- HgTa2O6 in P42/mnm: vdW-DF2 directional harmonic mean hole mass ⟨1/m<sub>h</sub>*⟩⁻¹ 2.031 m0
- tetragonal Au<sub>8</sub>Ni in No. 139, +2% strain along [100], no Poisson relaxation: DFT (r2SCAN) mean distance to the closest neighbouring atom 2.830 Å, shortest center-to-vertex distance in the Au coordination polyhedron 2.801 Å, longest Au bond length in the first coordination shell 3.052 Å
- Y4CGa2 in I4/mmm: SevenNet-l3i5 (machine-learned potential) (remark: doubtful: it relaxed to a cell whose proportions differ from the given one's by over 8%) elastic modulus C<sub>44</sub> 14.26 GPa, Hill-averaged Poisson ratio 0.320, v<sub>L</sub> (polycrystal) 4.604 km/s, polycrystalline transverse sound velocity 2.368 km/s, elastic Debye temperature θ<sub>D</sub> 272.3 K
- NiCo5Ge3 in P63/mcm, at 6 GPa: DFT (LDA) near-Fermi-level density of states (DOS, window half-width ≈ 0.4 eV) 1.032 states/eV per atom, spin polarization near the Fermi level -6.07 %, highest spin magnetic moment among all atomic sites 0.168 μ_B
- trigonal Hf<sub>3</sub>S<sub>2</sub>Se<sub>2</sub>Te<sub>2</sub> in No. 156: DFT (r2SCAN) near-Fermi-level density of states (DOS, window half-width ≈ 0.2 eV) 0.158 states/eV per atom
- trigonal SnInO<sub>3</sub> in No. 162, biaxial ε<sub>∥</sub> = -2.4%, (0001) plane: r²SCAN+rVV10 E(ε) − E(0) 12.14 meV per atom, average in-plane stress (tensile positive) -4.618 GPa
- tetragonal TaZrScO<sub>6</sub> in No. 102, pressurized to 5 GPa: DD-RSH-CAM calculated energy gap 5.93 eV
- tetragonal Co<sub>2</sub>ZrSiGe in No. 107: DFT (PBEsol) formation enthalpy -0.71 eV/atom
- In4NPAs2 in P3m1: PET-MAD-S 1.6 (machine-learned potential) lowest zone-center optical phonon frequency (negative if imaginary) 36.68 cm-1
- trigonal Ti<sub>4</sub>Mg<sub>2</sub>CN in No. 164, ε_[0001] = -3%, uniaxial: hybrid DFT (HSE06) near-Fermi-level density of states (DOS, window half-width ≈ 0.2 eV) 0.405 states/eV per atom
- tetragonal Cu<sub>5</sub>AgP in No. 123, biaxial ε<sub>∥</sub> = +1.2%, (100) plane: DFT (PBEsol) near-Fermi-level density of states (DOS, window half-width ≈ 0.2 eV) 0.349 states/eV per atom, E(ε) − E(0) 1.820 meV per atom, average in-plane stress (tensile positive) 1.934 GPa
- tetragonal Ag<sub>2</sub>Pd<sub>5</sub>Te in No. 107, ε_[001] = -2.4%, uniaxial: SevenNet-0 (machine-learned potential) V/N 17.0 A^3/atom
- monoclinic C<sub>6</sub>H<sub>14</sub>Cl<sub>4</sub>CoAs<sub>2</sub> in No. 14: r²SCAN+D3(BJ) formation enthalpy -0.29 eV/atom
- orthorhombic Ni<sub>3</sub>CoSc<sub>4</sub> in No. 25: MACE-MPA-0 (machine-learned potential) formation enthalpy -0.42 eV/atom
- orthorhombic Pb<sub>6</sub>Pt<sub>2</sub>SrBa in No. 38: hybrid DFT (HSE06) calculated energy gap 0.00 eV
- tetragonal TlAuSc<sub>2</sub> in No. 123: DFT (PBEsol) near-Fermi-level density of states (DOS, window half-width ≈ 0.2 eV) 0.858 states/eV per atom, mean magnitude of the group velocity on the Fermi surface 3.308 10⁵ m/s, Hill-averaged shear modulus G<sub>H</sub> 31.18 GPa, E<sub>Hill</sub> 83.75 GPa, elastic modulus C<sub>11</sub> 116.1 GPa, elastic modulus C<sub>12</sub> 72.36 GPa
- Mo4AlSn in I422: PBEsol+DMFT largest long-lived d-shell local moment in the paramagnetic state 0.155 μ_B, instantaneous d-shell moment (maximum over sites) 1.791 μ_B, effective mass enhancement 1.151
- monoclinic carbon (C) in No. 12: hybrid DFT (HSE06) calculated direct gap E<sub>g</sub>,dir 5.934 eV, directional harmonic mean hole mass ⟨1/m<sub>h</sub>*⟩⁻¹ 0.490 m0; vs measured: C (diamond, Fd-3m): smallest direct gap 7.3 eV (298 K), hole mass 0.75 m_e (300 K, density-of-states)
- tetragonal Ni<sub>5</sub>Fe<sub>2</sub>Mo in No. 139: DFT (r2SCAN) (remark: doubtful) formation enthalpy 0.07 eV/atom
- tetragonal La<sub>4</sub>PSe<sub>3</sub> in No. 139: r²SCAN+D3(BJ)-ATM (remark: doubtful: it includes the strain energy of another functional's geometry) formation enthalpy -2.21 eV/atom
- tetragonal LiRu<sub>5</sub>Hf<sub>4</sub> in No. 123, constrained to the Hf<sub>4</sub>Ru<sub>5</sub>Zn lattice: DFT (r2SCAN) mean distance to the closest neighbouring atom 2.729 Å, mean Li-site bond distance (CN = 14) 2.861 Å
- Ti3Ru3IrPt2Sn3 in Imm2, +2.25% uniaxial strain along [100]: r²SCAN+D3(BJ)-ATM calculated energy gap 0.00 eV
- orthorhombic sodium tantalum oxide (NaTaO<sub>3</sub>) in No. 62, pressurized to 3 GPa: DFT (PBEsol) electron effective mass 1.39 m0
- hexagonal PuCsCO<sub>5</sub> in No. 194: MACE-MPA-0 (machine-learned potential) V/N 18.2 A^3/atom